Computed values

| compound | symmetry | case | measured | method | theoretical band gap [eV] |
|---|---|---|---|---|---|
| orthorhombic TlF | Pbcm | sheet, 3 layers | - | GLLB-SC | 5.47 |
| wurtzite indium mononitride | - | (101̄0)-oriented surface, film thickness 6.2 Å | bulk InN (wurtzite, P63mc): band gap 0.7 eV (298 K, approximate) | HSE06 | 1.34 |
| MgO₆Zn₅ | Cm | - | - | HSE06 | 2.76 |
| ditantalum pentoxide (Ta₂O₅) | Cmmm | - | Ta2O5 (phase not stated): band gap 4.2 eV (300 K) | HSE06@PBE | 3.94 |
| Al₂GaInN₆Sc₂ | C2 | - | - | optB88-vdW | 1.84 |
| Mg₂SSeTe₂Zn₂ | Pm | - | - | PBE0@PBE | 2.78 |
| molybdic anhydride (MoO₃) | P6/mmm | - | MoO3 (Pnma): optical gap 3.05 eV | r²SCAN | 0.22 |
| half-Heusler NiSiTi | - | (110)-oriented surface, film thickness 7.9 Å | - | r²SCAN | 0.22 |